First-principles data

A Hf–vacancy defect pair (Hf(Al)–V(N)) in wurtzite AlN (P63mc) (net spin 1 μB at charge +1 and 2 μB at charge 0) was studied in r2SCAN (remark: such values missed their lab check), where its relaxation energy (charge +1, from the geometry of charge 0) equals 0.72 eV, its Huang Rhys factor (charge +1, from the geometry of charge 0) equals 13, its effective phonon energy (charge +1, along the +1/0 configuration coordinate) equals 44 meV, its relaxation energy (charge 0, from the geometry of charge +1) equals 0.72 eV, its Huang Rhys factor (charge 0, from the geometry of charge +1) equals 13 and its effective phonon energy (charge 0, along the +1/0 configuration coordinate) equals 45 meV.
Within HISS, Ru on Zn's site in wurtzite ZnO (P63mc) (net spin 4 μB at charge +2 and 5 μB at charge +1, in a metastable form at charge +2) (remark: a lower electronic state was found; such values missed their lab check) is found to have a relaxation energy (charge +2, from the geometry of charge +1) of 1.81 eV and a relaxation energy (charge +1, from the geometry of charge +2) of 2.24 eV.
A Mg–H defect pair (Mg(Hf)–H(i)) in HfO4Zr (Pc) (net spin 0 μB at charge +1 and 1 μB at charge 0) was studied in HISS (remark: one charge is never the lowest (negative U); from an extrapolated curve; such values missed their lab check), where its relaxation energy (charge +1, from the geometry of charge 0) equals 3.93 eV and its relaxation energy (charge 0, from the geometry of charge +1) equals 4.88 eV.
Within HISS, a K-for-Ga substitution (K(Ga)) in β-Ga2O3 (C2/m) (on the Ga site with 6 O neighbours at a mean 2.00 Å, net spin 1 μB at charge -1 and 0 μB at charge -2) (remark: one charge is never the lowest (negative U); such values missed their lab check) is found to have a relaxation energy (charge -1, from the geometry of charge -2) of 1.30 eV, a Huang Rhys factor (charge -1, from the geometry of charge -2) of 34, an effective phonon energy (charge -1, along the -1/-2 configuration coordinate) of 33 meV, a relaxation energy (charge -2, from the geometry of charge -1) of 1.42 eV, a Huang Rhys factor (charge -2, from the geometry of charge -1) of 31 and an effective phonon energy (charge -2, along the -1/-2 configuration coordinate) of 41 meV.
Within DD-r²SCAN, an In–O defect pair (In(Si)–O(i)) in diamond cubic Si (Fd-3m) (net spin 1 μB at charge 0 and 0 μB at charge -1) (remark: the pair isn't bound at some charges; from an extrapolated curve; such values missed their lab check) is found to have a relaxation energy (charge 0, from the geometry of charge -1) of 0.26 eV.
A Si-for-Hf substitution (Si(Hf)) in ferroelectric orthorhombic HfO2 (net spin 1 μB at charge +1 and 0 μB at charge 0) was studied in DD-r²SCAN (remark: from an extrapolated curve; such values missed their lab check), where its relaxation energy (charge +1, from the geometry of charge 0) equals 1.68 eV and its Huang Rhys factor (charge +1, from the geometry of charge 0) equals 49.
An interstitial Cu atom (Cu(i)) in corundum (Al2O3) (net spin 1 μB at charge 0 and 0 μB at charge -1, in a metastable form at charge 0) was studied in r2SCAN (remark: one charge is never the lowest (negative U); from an extrapolated curve; such values missed their lab check), where its relaxation energy (charge -1, from the geometry of charge 0) equals 1.76 eV.
Ge on Si's site next to a vacancy of C in 4H-SiC (P63mc) (on the hexagonal site of Si and the quasi-cubic site of C, net spin 1 μB at charge -1 and 0 μB at charge -2) was studied in HSE06 (remark: such values missed their lab check), where its relaxation energy (charge -1, from the geometry of charge -2) equals 0.61 eV, its Huang Rhys factor (charge -1, from the geometry of charge -2) equals 22, its effective phonon energy (charge -1, along the -1/-2 configuration coordinate) equals 25 meV, its relaxation energy (charge -2, from the geometry of charge -1) equals 0.70 eV, its Huang Rhys factor (charge -2, from the geometry of charge -1) equals 19 and its effective phonon energy (charge -2, along the -1/-2 configuration coordinate) equals 33 meV.
Within HISS, a Cr-for-Si substitution (Cr(Si)) in sinoite (N2OSi2) (net spin 2 μB at charge 0 and 3 μB at charge -1) (remark: such values missed their lab check) is found to have a relaxation energy (charge 0, from the geometry of charge -1) of 1.25 eV, a Huang Rhys factor (charge 0, from the geometry of charge -1) of 24, an effective phonon energy (charge 0, along the 0/-1 configuration coordinate) of 46 meV, a relaxation energy (charge -1, from the geometry of charge 0) of 1.25 eV, a Huang Rhys factor (charge -1, from the geometry of charge 0) of 24 and an effective phonon energy (charge -1, along the 0/-1 configuration coordinate) of 46 meV.
Within r2SCAN, Hf on Y's site in cubic Y2O3 (Ia-3) (on the Y site with 6 O neighbours at a mean 2.28 Å, net spin 0 μB at charge +1 and 1 μB at charge 0, in a metastable form at charge +1) (remark: from an extrapolated curve; such values missed their lab check) is found to have a relaxation energy (charge 0, from the geometry of charge +1) of 1.19 eV and a Huang Rhys factor (charge 0, from the geometry of charge +1) of 33.
Within DD-r²SCAN, F on O's site next to Li on Zn's site in InGaZnO4 (P2/m) (with its cations ordered, on the O site with 3 In + 1 Zn neighbours at a mean 2.12 Å, net spin 1 μB at charge +1 and 0 μB at charge 0, in a metastable form at charge +1) (remark: from an extrapolated curve; such values missed their lab check) is found to have a relaxation energy (charge +1, from the geometry of charge 0) of 1.04 eV and a Huang Rhys factor (charge +1, from the geometry of charge 0) of 30.
Within HISS, a Si–vacancy defect pair (Si(As)–V(Ga)) in zinc-blende AsGa (net spin 0 μB at charge 0 and 1 μB at charge -1) (remark: it has rearranged away from the named sites; the same atoms are lower as another defect; one charge is never the lowest (negative U); from an extrapolated curve; such values missed their lab check) is found to have a relaxation energy (charge 0, from the geometry of charge -1) of 0.94 eV.
Within HISS, a Mo-for-In substitution (Mo(In)) in zinc-blende InP (F-43m) (net spin 2 μB at charge +1 and 1 μB at charge 0) (remark: such values missed their lab check) is found to have a relaxation energy (charge +1, from the geometry of charge 0) of 0.11 eV, a Huang Rhys factor (charge +1, from the geometry of charge 0) of 5.0, an effective phonon energy (charge +1, along the +1/0 configuration coordinate) of 18 meV, a relaxation energy (charge 0, from the geometry of charge +1) of 0.11 eV, a Huang Rhys factor (charge 0, from the geometry of charge +1) of 5.0 and an effective phonon energy (charge 0, along the +1/0 configuration coordinate) of 19 meV.
A Cu-for-Zr substitution (Cu(Zr)) in monoclinic O2Zr (P21/c) (net spin 1 μB at charge -2 and 0 μB at charge -3) was studied in HSE06 (remark: such values missed their lab check), where its relaxation energy (charge -2, from the geometry of charge -3) equals 1.11 eV, its Huang Rhys factor (charge -2, from the geometry of charge -3) equals 25, its effective phonon energy (charge -2, along the -2/-3 configuration coordinate) equals 39 meV, its relaxation energy (charge -3, from the geometry of charge -2) equals 1.08 eV, its Huang Rhys factor (charge -3, from the geometry of charge -2) equals 27 and its effective phonon energy (charge -3, along the -2/-3 configuration coordinate) equals 34 meV.
Within HISS, an Al–Li defect pair (Al(Ga)–Li(Ga)) in wurtzite GaN (net spin 1 μB at charge -1 and 0 μB at charge -2) (remark: such values missed their lab check) is found to have a relaxation energy (charge -1, from the geometry of charge -2) of 0.84 eV, a Huang Rhys factor (charge -1, from the geometry of charge -2) of 19, an effective phonon energy (charge -1, along the -1/-2 configuration coordinate) of 39 meV, a relaxation energy (charge -2, from the geometry of charge -1) of 0.92 eV, a Huang Rhys factor (charge -2, from the geometry of charge -1) of 19 and an effective phonon energy (charge -2, along the -1/-2 configuration coordinate) of 45 meV.
A Pb-for-Zn substitution (Pb(Zn)) in cubic SZn (net spin 1 μB at charge +1 and 0 μB at charge 0) was studied in HSE06 (remark: such values missed their lab check), where its relaxation energy (charge +1, from the geometry of charge 0) equals 0.41 eV, its Huang Rhys factor (charge +1, from the geometry of charge 0) equals 13, its effective phonon energy (charge +1, along the +1/0 configuration coordinate) equals 30 meV, its relaxation energy (charge 0, from the geometry of charge +1) equals 0.46 eV, its Huang Rhys factor (charge 0, from the geometry of charge +1) equals 14 and its effective phonon energy (charge 0, along the +1/0 configuration coordinate) equals 31 meV.
Within HISS, C on Si's site next to F on O's site in α-quartz SiO2 (P3221) (net spin 0 μB at charge +1 and 1 μB at charge 0, in a metastable form at charge +1) (remark: it has rearranged away from the named sites; such values missed their lab check) is found to have a relaxation energy (charge +1, from the geometry of charge 0) of 2.69 eV, a Huang Rhys factor (charge +1, from the geometry of charge 0) of 42, an effective phonon energy (charge +1, along the +1/0 configuration coordinate) of 60 meV, a relaxation energy (charge 0, from the geometry of charge +1) of 2.08 eV, a Huang Rhys factor (charge 0, from the geometry of charge +1) of 29 and an effective phonon energy (charge 0, along the +1/0 configuration coordinate) of 67 meV.
Within HISS, a Sb-for-Ga substitution (Sb(Ga)) in 3C-GaP (net spin 1 μB at charge +1 and 0 μB at charge 0) (remark: such values missed their lab check) is found to have a relaxation energy (charge +1, from the geometry of charge 0) of 0.31 eV, a Huang Rhys factor (charge +1, from the geometry of charge 0) of 29, an effective phonon energy (charge +1, along the +1/0 configuration coordinate) of 10 meV, a relaxation energy (charge 0, from the geometry of charge +1) of 0.25 eV, a Huang Rhys factor (charge 0, from the geometry of charge +1) of 18 and an effective phonon energy (charge 0, along the +1/0 configuration coordinate) of 13 meV.
Ti on Hf's site in HfSiO4 (I41/amd) (net spin 1 μB at charge -1 and 2 μB at charge -2) was studied in r2SCAN (remark: such values missed their lab check), where its relaxation energy (charge -1, from the geometry of charge -2) equals 1.03 eV, its Huang Rhys factor (charge -1, from the geometry of charge -2) equals 21, its effective phonon energy (charge -1, along the -1/-2 configuration coordinate) equals 41 meV, its effective phonon energy (charge -2, along the -1/-2 configuration coordinate) equals 34 meV and its emission width at 0 K (hole capture at charge -2) equals 0.54 eV.
A vanadium-for-Al substitution in rhombohedral AlLaO3 (R-3c) (net spin 2 μB at charge 0 and 3 μB at charge -1) was studied in r2SCAN (remark: such values missed their lab check), where its relaxation energy (charge 0, from the geometry of charge -1) equals 0.87 eV, its Huang Rhys factor (charge 0, from the geometry of charge -1) equals 20, its effective phonon energy (charge 0, along the 0/-1 configuration coordinate) equals 35 meV, its relaxation energy (charge -1, from the geometry of charge 0) equals 0.83 eV, its Huang Rhys factor (charge -1, from the geometry of charge 0) equals 19 and its effective phonon energy (charge -1, along the 0/-1 configuration coordinate) equals 34 meV.